Simulation summary

At the BLYP+D3(BJ) level, Si2H2Cl4 (space group P21/c, monoclinic) shows a cell volume per atom of 21.3 Å³ per atom.